Relaxed structures from a DFT study of In on P's site near the interface of pseudomorphic In0.5Ga0.5As on InP(001)

They can include metastable forms and reference structures, such as a clean host or a free molecule. Learned potentials proposed many of the starting structures, and made any amorphous part.

A periodic cell (As56Ga24In73P39, charge +2, net moment 2 μB), relaxed in HSE06:
192
Lattice="11.8138 0 0 0 11.8138 0 0 0 35.5036" pbc="T T T"
As 4.378 1.562 0.758
As 10.286 1.562 0.759
As 1.532 4.338 0.759
As 7.44 4.339 0.758
As 4.379 7.469 0.759
As 10.285 7.469 0.758
As 1.533 10.246 0.758
As 7.439 10.245 0.759
Ga 2.955 2.952 2.231
Ga 8.862 2.952 2.231
In 0.002 5.904 2.198
In 5.909 5.904 2.198
Ga 2.955 8.859 2.231
Ga 8.861 8.858 2.231
In 0.002 11.812 2.198
In 5.908 11.811 2.198
As 1.596 1.462 3.676
As 7.503 1.461 3.676
As 4.307 4.449 3.676
As 10.214 4.448 3.676
As 1.596 7.369 3.675
As 7.503 7.369 3.676
As 4.307 10.355 3.676
As 10.214 10.355 3.676
Ga 2.951 0.004 5.148
Ga 8.858 0.003 5.149
In 5.905 2.956 5.121
In 11.811 2.956 5.122
Ga 2.951 5.911 5.15
Ga 8.857 5.91 5.148
In 5.905 8.863 5.122
In 11.812 8.863 5.122
As 4.316 1.486 6.603
As 10.224 1.485 6.604
As 1.578 4.436 6.604
As 7.485 4.435 6.602
As 4.316 7.393 6.604
As 10.222 7.392 6.602
As 1.579 10.343 6.601
As 7.486 10.341 6.604
In 5.9 0.007 8.067
In 11.809 0.007 8.068
Ga 2.947 2.962 8.053
Ga 8.854 2.962 8.053
In 5.901 5.914 8.067
In 11.804 5.913 8.067
Ga 2.948 8.873 8.052
Ga 8.854 8.867 8.054
As 1.584 1.494 9.532
As 7.489 1.493 9.53
As 4.306 4.436 9.532
As 10.21 4.435 9.533
As 1.578 7.405 9.526
As 7.49 7.398 9.532
As 4.305 10.345 9.534
As 10.213 10.342 9.531
Ga 2.945 0.017 10.98
Ga 8.851 0.013 10.975
In 5.898 2.964 10.992
In 11.803 2.963 10.991
Ga 2.939 5.925 10.967
Ga 8.848 5.917 10.98
In 5.9 8.873 10.99
In 11.804 8.874 10.994
As 4.312 1.482 12.466
As 10.215 1.477 12.46
As 1.57 4.467 12.45
As 7.478 4.454 12.466
As 4.302 7.39 12.451
As 10.215 7.384 12.461
As 1.573 10.369 12.462
As 7.481 10.367 12.457
In 5.903 0.018 13.942
In 11.796 0.016 13.941
Ga 2.942 2.991 13.873
Ga 8.845 2.96 13.889
In 5.872 5.915 13.926
In 11.795 5.917 13.939
Ga 2.946 8.883 13.882
Ga 8.849 8.88 13.88
As 7.494 1.517 15.403
As 1.582 1.551 15.368
As 4.293 4.419 15.404
As 10.198 4.414 15.393
As 1.586 7.428 15.38
As 7.467 7.427 15.362
As 4.298 10.331 15.392
As 10.205 10.319 15.394
Ga 8.854 0.008 16.818
Ga 2.959 0.072 16.771
Ga 2.93 5.938 16.804
Ga 8.793 5.905 16.773
In 5.894 2.968 16.885
In 11.788 2.96 16.881
In 5.908 8.89 16.869
In 11.812 8.867 16.864
As 10.191 7.323 18.249
As 1.506 10.523 18.248
As 4.359 1.402 18.329
As 10.261 1.389 18.331
As 1.55 4.533 18.336
As 7.426 4.535 18.328
As 4.374 7.283 18.326
As 7.439 10.447 18.329
In 3.146 9.15 19.685
In 11.519 5.721 19.757
In 0.012 0.042 19.929
In 5.928 0.043 19.921
In 8.81 2.927 19.873
In 2.951 2.951 19.904
In 8.817 8.848 19.88
In 5.91 5.91 19.95
In 1.618 7.267 21.188
P 1.476 1.502 21.405
P 7.381 1.49 21.409
P 10.276 4.335 21.429
P 4.462 4.384 21.407
P 7.375 7.399 21.404
P 10.345 10.313 21.351
P 4.497 10.369 21.421
In 2.97 0.025 22.855
In 8.854 0.004 22.882
In 0.007 2.93 22.911
In 5.93 2.925 22.939
In 8.827 5.885 22.86
In 5.926 8.851 22.908
In 3.121 5.738 23.109
In 11.564 9.093 23.168
P 4.437 1.45 24.377
P 10.349 1.446 24.364
P 1.473 4.367 24.425
P 7.402 4.418 24.38
P 10.32 7.311 24.386
P 4.495 7.383 24.427
P 1.539 10.341 24.376
P 7.408 10.325 24.362
In 0.008 0.004 25.884
In 2.98 2.898 25.904
In 8.877 2.929 25.861
In 0.029 5.881 25.901
In 5.957 5.875 25.907
In 2.975 8.828 25.899
In 8.846 8.85 25.888
In 5.926 11.794 25.86
P 7.396 1.459 27.316
P 4.445 4.411 27.331
P 10.347 4.407 27.326
P 1.488 7.368 27.34
P 4.45 10.325 27.325
P 10.354 10.317 27.316
P 1.49 1.444 27.351
P 7.408 7.365 27.355
In 0.008 2.938 28.822
In 5.925 2.932 28.814
In 2.971 5.886 28.824
In 8.887 5.883 28.833
In 0.009 8.848 28.822
In 5.917 8.85 28.823
In 2.975 11.784 28.832
In 8.871 11.8 28.809
P 4.439 1.47 30.271
P 10.339 1.467 30.268
P 1.492 4.407 30.271
P 7.399 4.406 30.272
P 4.436 7.377 30.272
P 10.347 7.379 30.277
P 1.491 10.311 30.277
P 7.402 10.319 30.268
In 0.014 5.894 31.74
In 5.918 5.893 31.735
In 0.009 11.802 31.736
In 5.92 11.802 31.736
In 2.965 2.939 31.774
In 8.87 2.938 31.774
In 2.963 8.844 31.779
In 8.87 8.849 31.774
P 1.478 1.446 33.212
P 7.385 1.446 33.215
P 4.443 4.442 33.212
P 10.349 4.441 33.212
P 1.479 7.351 33.218
P 7.385 7.353 33.212
P 4.444 10.35 33.212
P 10.349 10.35 33.213
In 0.006 2.945 34.668
In 5.913 2.946 34.668
In 2.962 5.897 34.72
In 8.867 5.899 34.716
In 0.006 8.853 34.669
In 5.913 8.852 34.668
In 2.96 11.806 34.717
In 8.867 11.806 34.719

A periodic cell (As56Ga24In73P39, charge +1, net moment 1 μB), relaxed in HSE06:
192
Lattice="11.8138 0 0 0 11.8138 0 0 0 35.5036" pbc="T T T"
As 4.377 1.56 0.754
As 10.284 1.559 0.754
As 1.531 4.335 0.755
As 7.438 4.336 0.754
As 4.378 7.467 0.754
As 10.283 7.466 0.754
As 1.532 10.243 0.753
As 7.439 10.242 0.755
Ga 2.955 2.951 2.228
Ga 8.862 2.951 2.228
In 0.002 5.904 2.196
In 5.909 5.904 2.196
Ga 2.955 8.858 2.228
Ga 8.862 8.857 2.228
In 0.003 11.811 2.196
In 5.91 11.811 2.195
As 1.597 1.462 3.673
As 7.504 1.461 3.674
As 4.309 4.447 3.674
As 10.216 4.447 3.673
As 1.597 7.368 3.674
As 7.505 7.368 3.673
As 4.309 10.355 3.672
As 10.216 10.354 3.674
Ga 2.955 0.005 5.149
In 0.001 2.957 5.123
In 5.908 2.957 5.124
Ga 8.861 5.91 5.149
In 0.001 8.864 5.125
In 5.909 8.864 5.122
Ga 8.861 0.003 5.15
Ga 2.954 5.911 5.151
As 4.32 1.485 6.602
As 10.229 1.485 6.602
As 1.582 4.436 6.603
As 7.49 4.436 6.602
As 4.322 7.393 6.601
As 10.227 7.391 6.602
As 1.584 10.345 6.6
As 7.49 10.342 6.603
In 0.001 0.01 8.073
In 5.906 0.009 8.073
Ga 2.953 2.964 8.058
Ga 8.86 2.963 8.056
In 5.907 5.917 8.072
In 11.811 5.916 8.073
Ga 2.955 8.874 8.054
Ga 8.86 8.869 8.059
As 1.59 1.497 9.534
As 7.496 1.496 9.529
As 4.312 4.439 9.532
As 10.217 4.434 9.534
As 1.588 7.409 9.523
As 7.496 7.402 9.534
As 4.313 10.346 9.535
As 10.221 10.343 9.531
Ga 2.953 0.02 10.989
Ga 8.859 0.015 10.98
In 5.907 2.969 10.998
In 11.811 2.967 11.004
Ga 2.947 5.931 10.974
Ga 8.857 5.919 10.988
In 0.003 8.878 10.999
In 5.907 8.876 11.003
As 4.32 1.489 12.466
As 10.223 1.476 12.464
As 1.577 4.477 12.452
As 7.484 4.459 12.469
As 4.31 7.391 12.458
As 10.233 7.384 12.457
As 1.582 10.372 12.466
As 7.494 10.371 12.46
In 5.91 0.022 13.947
Ga 2.948 2.999 13.881
Ga 8.855 2.965 13.896
In 5.884 5.923 13.945
Ga 2.952 8.886 13.898
Ga 8.869 8.879 13.883
In 11.808 0.017 13.956
In 11.808 5.926 13.959
As 7.503 1.522 15.402
As 1.588 1.563 15.367
As 4.291 4.432 15.411
As 10.207 4.415 15.397
As 1.595 7.434 15.398
As 7.494 7.434 15.36
As 4.31 10.338 15.39
As 10.226 10.309 15.402
Ga 8.87 0.007 16.813
Ga 2.956 0.072 16.773
Ga 8.819 5.918 16.788
Ga 2.945 5.954 16.847
In -0.001 2.983 16.897
In 5.897 2.977 16.884
In 0.016 8.869 16.912
In 5.921 8.885 16.864
As 4.361 1.413 18.321
As 10.274 1.391 18.318
As 7.428 4.545 18.322
As 4.384 7.341 18.32
As 10.23 7.286 18.288
As 1.559 10.515 18.262
As 7.451 10.453 18.315
As 1.516 4.572 18.362
In 3.093 9.101 19.827
In 0.032 0.032 19.905
In 5.942 0.057 19.903
In 8.802 2.917 19.852
In 2.938 2.97 19.882
In 11.555 5.763 19.937
In 5.89 5.931 19.924
In 8.823 8.837 19.858
In 1.566 7.359 21.219
P 10.338 10.319 21.335
P 1.476 1.506 21.396
P 7.38 1.498 21.401
P 10.224 4.284 21.442
P 4.449 4.397 21.394
P 7.371 7.4 21.396
P 4.544 10.416 21.41
In 2.977 0.021 22.833
In 8.846 0.001 22.865
In 5.911 2.933 22.917
In 11.805 2.918 22.906
In 8.807 5.871 22.851
In 5.916 8.859 22.89
In 3.057 5.75 23.06
In 11.536 9.072 23.147
P 10.339 1.431 24.366
P 4.428 1.453 24.372
P 1.461 4.352 24.426
P 7.38 4.413 24.381
P 10.293 7.303 24.391
P 4.473 7.373 24.397
P 1.526 10.331 24.351
P 7.404 10.32 24.36
In 8.866 2.924 25.846
In 5.918 11.792 25.842
In 2.967 2.894 25.895
In 0.018 5.874 25.883
In 5.931 5.879 25.885
In 2.967 8.822 25.868
In 8.832 8.842 25.883
In 0.005 11.801 25.867
P 1.48 1.433 27.346
P 7.386 1.454 27.312
P 4.433 4.408 27.327
P 10.336 4.402 27.32
P 1.48 7.365 27.327
P 4.439 10.32 27.311
P 10.347 10.309 27.314
P 7.388 7.357 27.35
In -0.001 2.931 28.806
In 5.916 2.93 28.801
In 2.96 5.884 28.81
In 8.875 5.878 28.819
In 0.003 8.841 28.81
In 5.904 8.847 28.809
In 2.967 11.776 28.819
In 8.864 11.795 28.796
P 4.432 1.465 30.264
P 10.332 1.462 30.264
P 1.483 4.403 30.263
P 7.391 4.401 30.267
P 4.426 7.374 30.267
P 10.339 7.372 30.27
P 1.485 10.305 30.273
P 7.394 10.315 30.261
In 0.007 5.889 31.729
In 5.912 5.891 31.725
In 0.004 11.798 31.726
In 5.915 11.799 31.726
In 2.959 2.936 31.761
In 8.864 2.934 31.765
In 2.957 8.84 31.772
In 8.864 8.846 31.762
P 1.474 1.443 33.206
P 7.381 1.442 33.211
P 4.437 4.439 33.206
P 10.344 4.437 33.207
P 1.473 7.346 33.213
P 7.38 7.35 33.206
P 4.44 10.346 33.207
P 10.344 10.346 33.207
In 0.004 2.943 34.662
In 5.91 2.944 34.661
In 2.959 5.894 34.714
In 8.864 5.897 34.71
In 0.003 8.85 34.663
In 5.911 8.85 34.662
In 2.958 11.804 34.71
In 8.865 11.803 34.712

A periodic cell (As56Ga24In73P39, net moment 2 μB), relaxed in HSE06:
192
Lattice="11.8138 0 0 0 11.8138 0 0 0 35.5036" pbc="T T T"
As 4.373 1.564 0.752
As 10.281 1.564 0.752
As 1.528 4.339 0.753
As 7.435 4.341 0.752
As 4.375 7.471 0.752
As 10.28 7.47 0.753
As 1.529 10.248 0.752
As 7.436 10.246 0.753
In 0 0 2.194
In 5.907 0.001 2.192
Ga 2.953 2.953 2.226
Ga 8.86 2.954 2.225
In 0 5.907 2.193
In 5.907 5.907 2.193
Ga 2.953 8.861 2.225
Ga 8.86 8.86 2.226
As 1.597 1.462 3.672
As 7.504 1.462 3.673
As 4.308 4.448 3.673
As 10.215 4.448 3.672
As 1.597 7.369 3.672
As 7.504 7.368 3.672
As 4.309 10.355 3.672
As 10.216 10.354 3.673
Ga 2.954 0.004 5.149
In 0.001 2.956 5.124
In 5.907 2.956 5.125
Ga 8.861 5.91 5.15
In 0.001 8.863 5.126
In 5.909 8.864 5.123
Ga 8.861 0.002 5.15
Ga 2.954 5.91 5.151
As 4.323 1.481 6.603
As 10.231 1.481 6.602
As 1.585 4.432 6.602
As 7.492 4.434 6.602
As 4.325 7.389 6.601
As 10.229 7.387 6.602
As 1.586 10.342 6.601
As 7.492 10.339 6.603
In 0.003 0.006 8.078
In 5.908 0.004 8.077
Ga 2.955 2.959 8.062
Ga 8.863 2.958 8.059
In 0 5.91 8.076
In 5.91 5.913 8.077
Ga 2.958 8.868 8.057
Ga 8.862 8.864 8.062
As 1.594 1.49 9.536
As 7.502 1.49 9.529
As 4.317 4.43 9.532
As 10.223 4.426 9.534
As 1.595 7.399 9.522
As 7.501 7.396 9.536
As 4.318 10.336 9.535
As 10.225 10.335 9.532
Ga 2.958 0.008 10.994
Ga 8.864 0.008 10.987
In 0.002 2.959 11.013
In 5.912 2.961 11.003
Ga 2.954 5.921 10.982
Ga 8.864 5.911 10.993
In 0.009 8.866 11.002
In 5.912 8.868 11.013
As 4.329 1.475 12.464
As 10.23 1.464 12.466
As 7.492 4.45 12.467
As 1.585 4.466 12.456
As 4.319 7.378 12.462
As 10.243 7.372 12.458
As 1.59 10.356 12.463
As 7.501 10.362 12.464
Ga 2.958 2.981 13.887
Ga 8.862 2.957 13.905
Ga 2.958 8.87 13.908
Ga 8.881 8.869 13.891
In 5.915 0.011 13.959
In 0.004 5.916 13.971
In 5.899 5.912 13.957
In 0 11.811 13.96
As 1.601 1.532 15.359
As 7.51 1.512 15.405
As 4.304 4.414 15.406
As 10.218 4.403 15.399
As 1.602 7.423 15.407
As 7.516 7.421 15.362
As 4.318 10.32 15.393
As 10.234 10.296 15.409
Ga 2.956 0.044 16.791
Ga 8.846 5.916 16.81
Ga 8.875 11.81 16.828
In 0.007 2.948 16.886
In 5.906 2.966 16.898
Ga 2.958 5.93 16.853
In 0.022 8.86 16.935
In 5.94 8.869 16.867
As 4.371 1.391 18.319
As 10.282 1.379 18.323
As 1.526 4.522 18.326
As 7.445 4.535 18.324
As 4.406 7.325 18.302
As 10.257 7.271 18.319
As 7.459 10.437 18.321
As 1.571 10.49 18.29
In 3.087 9.018 19.848
In 0.018 0.001 19.928
In 5.947 0.041 19.917
In 2.942 2.949 19.881
In 8.822 2.917 19.867
In 11.656 5.753 19.941
In 5.903 5.925 19.925
In 8.854 8.847 19.884
In 1.487 7.439 21.331
P 1.472 1.497 21.398
P 7.381 1.5 21.402
P 10.245 4.308 21.433
P 4.471 4.37 21.377
P 7.375 7.402 21.398
P 10.312 10.344 21.379
P 4.526 10.404 21.406
In 2.961 0.004 22.851
In 8.84 0.007 22.873
In 5.917 2.931 22.914
In 11.801 2.924 22.903
In 8.833 5.892 22.863
In 5.91 8.864 22.889
In 3.054 5.747 22.985
In 11.658 8.966 23.038
P 4.417 1.466 24.369
P 10.325 1.452 24.375
P 1.459 4.376 24.407
P 7.374 4.431 24.375
P 4.446 7.376 24.377
P 10.27 7.352 24.408
P 7.386 10.335 24.368
P 1.485 10.372 24.383
In 8.855 2.947 25.842
In 11.808 5.9 25.849
In 2.944 8.85 25.837
In 5.901 11.805 25.839
In 11.808 0.01 25.87
In 2.95 2.914 25.879
In 5.915 5.902 25.866
In 8.82 8.856 25.88
P 7.376 1.468 27.312
P 4.424 4.423 27.32
P 10.331 4.421 27.318
P 1.47 7.377 27.313
P 4.424 10.327 27.311
P 10.332 10.328 27.32
P 1.468 1.462 27.355
P 7.367 7.374 27.353
In 5.904 2.945 28.79
In 11.803 2.954 28.804
In 2.947 5.9 28.792
In 8.861 5.895 28.803
In 5.887 8.859 28.804
In 11.809 8.852 28.791
In 2.954 11.793 28.805
In 8.854 11.81 28.791
P 4.424 1.476 30.262
P 10.323 1.477 30.265
P 1.477 4.422 30.266
P 7.383 4.413 30.264
P 4.412 7.383 30.268
P 10.331 7.384 30.265
P 1.476 10.315 30.268
P 7.383 10.327 30.262
In 5.903 5.901 31.716
In 11.812 5.904 31.722
In 5.905 11.811 31.719
In 11.81 11.808 31.716
In 2.951 2.948 31.752
In 8.855 2.946 31.758
In 2.946 8.851 31.763
In 8.856 8.856 31.752
P 1.468 1.451 33.203
P 7.374 1.451 33.21
P 4.432 4.447 33.205
P 10.339 4.447 33.206
P 1.466 7.356 33.214
P 7.374 7.358 33.203
P 4.433 10.355 33.206
P 10.338 10.354 33.205
In 5.904 2.952 34.657
In 11.812 2.95 34.655
In 2.953 5.902 34.707
In 8.858 5.905 34.704
In 5.905 8.858 34.655
In 11.809 8.859 34.658
In 2.951 11.812 34.704
In 8.859 11.81 34.706

A periodic cell (As56Ga24In73P39), relaxed in HSE06:
192
Lattice="11.8138 0 0 0 11.8138 0 0 0 35.5036" pbc="T T T"
As 4.381 1.558 0.754
As 10.289 1.558 0.755
As 1.536 4.333 0.756
As 7.443 4.335 0.753
As 4.383 7.466 0.756
As 10.287 7.464 0.754
As 1.537 10.242 0.754
As 7.443 10.24 0.755
Ga 2.958 2.948 2.228
Ga 8.865 2.949 2.227
In 0.005 5.901 2.195
In 5.912 5.901 2.195
Ga 2.958 8.856 2.227
Ga 8.865 8.855 2.227
In 0.005 11.808 2.195
In 5.912 11.808 2.194
As 1.598 1.46 3.672
As 7.505 1.46 3.673
As 4.309 4.446 3.673
As 10.216 4.446 3.673
As 1.598 7.367 3.673
As 7.505 7.367 3.672
As 4.31 10.354 3.673
As 10.216 10.352 3.673
Ga 2.953 0.004 5.149
In 0 2.954 5.124
In 5.907 2.954 5.125
Ga 8.859 5.909 5.149
In 0 8.861 5.125
In 5.908 8.861 5.123
Ga 8.86 0.001 5.151
Ga 2.953 5.909 5.151
As 4.317 1.484 6.601
As 10.226 1.483 6.601
As 1.579 4.435 6.601
As 7.486 4.437 6.6
As 4.319 7.392 6.601
As 10.222 7.39 6.599
As 1.58 10.346 6.598
As 7.487 10.341 6.601
In 5.9 0.006 8.074
In 11.811 0.009 8.077
Ga 2.948 2.963 8.061
Ga 8.855 2.963 8.056
In 5.902 5.915 8.076
In 11.803 5.913 8.073
Ga 2.949 8.874 8.054
Ga 8.854 8.867 8.061
As 1.583 1.497 9.534
As 7.489 1.497 9.523
As 4.304 4.438 9.531
As 10.21 4.433 9.532
As 1.577 7.41 9.515
As 7.489 7.402 9.534
As 4.305 10.344 9.532
As 10.215 10.341 9.53
Ga 2.946 0.017 10.993
Ga 8.85 0.016 10.979
In 5.899 2.966 11.001
In 11.803 2.968 11.009
Ga 2.933 5.933 10.972
Ga 8.848 5.918 10.992
In 5.896 8.875 11.007
In 11.808 8.874 11.005
As 1.565 4.484 12.449
As 4.312 1.487 12.464
As 10.212 1.475 12.457
As 7.473 4.459 12.464
As 4.29 7.393 12.45
As 10.223 7.382 12.458
As 1.573 10.37 12.464
As 7.481 10.376 12.453
Ga 2.938 3.003 13.879
Ga 8.845 2.964 13.899
In 5.859 5.919 13.938
Ga 2.938 8.884 13.91
Ga 8.852 8.881 13.882
In 5.9 0.021 13.956
In 11.796 0.016 13.956
In 11.796 5.926 13.972
As 1.572 1.57 15.349
As 7.457 7.441 15.335
As 7.491 1.525 15.404
As 4.282 4.426 15.408
As 10.19 4.41 15.395
As 1.585 7.432 15.407
As 4.299 10.341 15.394
As 10.209 10.313 15.392
Ga 8.858 0.007 16.82
Ga 2.942 0.093 16.768
Ga 8.774 5.921 16.763
In 5.885 2.976 16.9
In 11.806 2.982 16.904
Ga 2.932 5.936 16.862
In 5.903 8.879 16.881
In 11.806 8.873 16.916
As 10.171 7.286 18.231
As 1.543 10.539 18.23
As 4.343 1.422 18.333
As 10.26 1.393 18.321
As 7.411 4.55 18.329
As 4.367 7.336 18.325
As 7.436 10.456 18.32
As 1.49 4.567 18.358
In 3.002 9.072 19.811
In 0.03 0.033 19.907
In 5.923 0.052 19.919
In 8.807 2.933 19.867
In 2.939 3.007 19.905
In 5.86 5.919 19.947
In 11.571 5.887 19.905
In 8.822 8.833 19.856
In 1.544 7.355 21.257
P 10.358 10.298 21.343
P 1.478 1.508 21.397
P 7.38 1.495 21.405
P 10.263 4.32 21.401
P 4.418 4.43 21.448
P 7.368 7.396 21.396
P 4.515 10.381 21.389
In 2.987 0.014 22.824
In 8.827 5.862 22.832
In 5.903 2.947 22.905
In 0.008 2.954 22.897
In 5.905 8.852 22.893
In 8.863 11.81 22.858
In 2.967 5.906 23.064
In 11.578 9.05 23.159
P 4.441 1.446 24.371
P 10.36 1.438 24.354
P 1.498 4.342 24.441
P 7.4 4.407 24.378
P 10.302 7.293 24.396
P 4.529 7.362 24.448
P 1.545 10.339 24.369
P 7.416 10.316 24.354
In 8.882 2.919 25.834
In 5.933 11.788 25.832
In 2.978 2.886 25.891
In 0.037 5.852 25.87
In 5.97 5.874 25.899
In 3 8.818 25.865
In 8.844 8.835 25.874
In 0.022 11.81 25.862
P 7.401 1.451 27.311
P 4.454 4.399 27.331
P 10.348 4.395 27.326
P 1.493 7.361 27.32
P 4.458 10.323 27.323
P 10.36 10.31 27.309
P 1.498 1.426 27.361
P 7.421 7.354 27.373
In 0.013 2.927 28.803
In 5.93 2.925 28.798
In 2.973 5.881 28.796
In 8.9 5.873 28.826
In 0.018 8.837 28.796
In 5.921 8.843 28.807
In 2.982 11.771 28.823
In 8.878 11.791 28.788
P 4.446 1.462 30.272
P 10.343 1.459 30.267
P 1.497 4.402 30.264
P 7.405 4.396 30.273
P 4.437 7.37 30.267
P 10.361 7.372 30.278
P 1.496 10.298 30.276
P 7.408 10.314 30.266
In 0.024 5.886 31.729
In 5.921 5.887 31.72
In 0.014 11.793 31.721
In 5.927 11.795 31.725
In 2.97 2.935 31.757
In 8.875 2.929 31.763
In 2.968 8.833 31.767
In 8.877 8.843 31.758
P 1.482 1.441 33.206
P 7.39 1.439 33.215
P 4.447 4.437 33.209
P 10.355 4.435 33.208
P 1.485 7.343 33.22
P 7.389 7.348 33.206
P 4.448 10.343 33.208
P 10.354 10.344 33.211
In 0.011 2.939 34.659
In 5.917 2.941 34.66
In 2.968 5.891 34.714
In 8.871 5.894 34.706
In 0.01 8.847 34.661
In 5.918 8.846 34.659
In 2.965 11.801 34.706
In 8.873 11.799 34.711

A periodic cell (As56Ga24In73P39, charge -1, net moment 1 μB), relaxed in HSE06:
192
Lattice="11.8138 0 0 0 11.8138 0 0 0 35.5036" pbc="T T T"
As 4.377 1.562 0.753
As 10.286 1.563 0.754
As 1.532 4.337 0.755
As 7.44 4.34 0.753
As 4.38 7.471 0.755
As 10.283 7.469 0.754
As 1.534 10.248 0.754
As 7.439 10.245 0.754
Ga 2.955 2.951 2.225
Ga 8.862 2.952 2.225
In 0.002 5.905 2.192
In 5.91 5.905 2.193
Ga 2.956 8.859 2.225
Ga 8.861 8.858 2.225
In 0.002 11.812 2.193
In 5.909 11.812 2.192
As 1.598 1.461 3.671
As 7.505 1.461 3.672
As 4.309 4.446 3.671
As 10.216 4.447 3.672
As 1.598 7.367 3.672
As 7.505 7.367 3.671
As 4.31 10.354 3.672
As 10.216 10.353 3.671
Ga 2.953 0.002 5.149
In 0 2.953 5.123
In 5.907 2.954 5.125
Ga 8.859 5.908 5.149
In 0 8.861 5.125
In 5.908 8.861 5.123
Ga 8.861 0 5.15
Ga 2.953 5.907 5.15
As 4.319 1.48 6.6
As 10.229 1.479 6.599
As 1.582 4.431 6.599
As 7.489 4.434 6.599
As 4.323 7.387 6.598
As 10.225 7.386 6.599
As 1.582 10.342 6.597
As 7.49 10.338 6.6
In -0.001 0.004 8.08
In 5.903 0.002 8.076
Ga 2.95 2.957 8.062
Ga 8.859 2.958 8.057
In 5.905 5.911 8.08
In 11.807 5.907 8.073
Ga 2.953 8.867 8.054
Ga 8.857 8.863 8.063
As 1.588 1.49 9.534
As 7.495 1.49 9.521
As 4.309 4.429 9.529
As 10.217 4.425 9.53
As 1.586 7.4 9.511
As 7.495 7.396 9.534
As 4.312 10.334 9.529
As 10.22 10.332 9.529
Ga 2.952 0.005 10.995
Ga 8.855 0.008 10.983
In 5.905 2.957 11.003
In 11.808 2.959 11.015
Ga 2.94 5.923 10.977
Ga 8.857 5.91 10.995
In 0.002 8.861 11.004
In 5.902 8.867 11.015
As 4.322 1.471 12.458
As 10.219 1.463 12.458
As 7.482 4.449 12.46
As 1.573 4.473 12.45
As 4.3 7.379 12.452
As 10.235 7.37 12.455
As 1.582 10.352 12.458
As 7.489 10.367 12.455
Ga 2.949 2.984 13.88
Ga 8.852 2.955 13.905
In 5.875 5.908 13.945
Ga 2.945 8.868 13.918
Ga 8.866 8.871 13.886
In 5.905 0.009 13.967
In 11.806 5.915 13.982
In 11.802 11.807 13.955
As 1.586 1.537 15.335
As 7.48 7.428 15.331
As 7.498 1.514 15.406
As 4.298 4.405 15.397
As 10.199 4.398 15.395
As 1.593 7.42 15.412
As 4.307 10.322 15.397
As 10.217 10.3 15.396
Ga 2.942 0.065 16.783
Ga 8.798 5.919 16.783
Ga 8.863 11.81 16.836
In 0 2.941 16.886
In 5.895 2.964 16.914
Ga 2.947 5.911 16.86
In 5.926 8.863 16.88
In 11.811 8.861 16.935
As 4.353 1.397 18.332
As 10.269 1.381 18.326
As 1.504 4.512 18.313
As 7.427 4.54 18.33
As 4.392 7.317 18.299
As 10.197 7.268 18.259
As 7.447 10.437 18.328
As 1.55 10.516 18.253
In 2.997 8.991 19.816
In 0.012 0 19.934
In 5.926 0.03 19.935
In 8.825 2.933 19.884
In 2.944 2.986 19.904
In 5.872 5.915 19.948
In 11.673 5.865 19.891
In 8.86 8.843 19.887
In 1.481 7.41 21.337
P 1.474 1.499 21.398
P 7.378 1.497 21.405
P 10.282 4.343 21.392
P 4.435 4.409 21.435
P 7.374 7.399 21.398
P 10.338 10.319 21.395
P 4.492 10.365 21.385
In 8.855 5.886 22.846
In 2.97 11.81 22.843
In 8.857 0.002 22.863
In 5.909 2.947 22.904
In 0.002 2.957 22.893
In 5.9 8.858 22.891
In 2.972 5.894 23.012
In 11.722 8.937 23.061
P 4.429 1.458 24.369
P 10.343 1.459 24.363
P 1.488 4.362 24.431
P 7.394 4.427 24.372
P 10.28 7.345 24.416
P 4.505 7.371 24.436
P 7.397 10.331 24.362
P 1.507 10.386 24.41
In 8.871 2.942 25.831
In 0.008 5.881 25.841
In 2.977 8.85 25.839
In 5.915 11.802 25.831
In 0.01 0.024 25.87
In 2.96 2.902 25.88
In 5.958 5.897 25.886
In 8.831 8.849 25.872
P 7.389 1.467 27.313
P 4.444 4.415 27.325
P 10.34 4.416 27.328
P 1.482 7.375 27.309
P 4.444 10.334 27.328
P 10.342 10.331 27.317
P 1.483 1.459 27.378
P 7.399 7.374 27.381
In 5.917 2.941 28.789
In 0.002 2.954 28.806
In 2.96 5.898 28.779
In 8.886 5.891 28.815
In 0.008 8.851 28.779
In 5.903 8.857 28.807
In 2.967 11.789 28.813
In 8.865 11.807 28.786
P 4.436 1.476 30.273
P 10.332 1.475 30.271
P 1.49 4.425 30.271
P 7.395 4.41 30.273
P 4.421 7.381 30.271
P 10.352 7.387 30.276
P 1.484 10.31 30.275
P 7.396 10.328 30.271
In 2.961 2.949 31.75
In 0.014 5.904 31.724
In 5.911 5.899 31.712
In 0.004 11.805 31.713
In 5.916 11.809 31.721
In 8.864 2.943 31.759
In 2.954 8.846 31.761
In 8.868 8.855 31.75
P 7.382 1.449 33.218
P 1.475 1.45 33.205
P 4.44 4.447 33.21
P 10.348 4.447 33.209
P 1.476 7.355 33.224
P 7.382 7.357 33.205
P 4.439 10.352 33.209
P 10.347 10.354 33.211
In 0.005 2.948 34.653
In 5.91 2.95 34.657
In 2.961 5.899 34.71
In 8.864 5.903 34.701
In 0.002 8.858 34.66
In 5.911 8.855 34.653
In 2.957 11.81 34.701
In 8.866 11.808 34.707
